Calculated properties

crystal & symmetry & case & theory & cell volume per atom [Å³ per atom] \\
\hline
BeLa$_{3}$PS$_{4}$ & P$\bar{4}$3m & +2% biaxial strain parallel to (001) & PBEsol & 25 \\